Calculated properties

## cubic Au<sub>2</sub>LiSi (space group Fm-3m)
PET-OMat-S (machine-learned potential) results
remark: without LO-TO splitting
top zone-centre optical mode: 338 cm^-1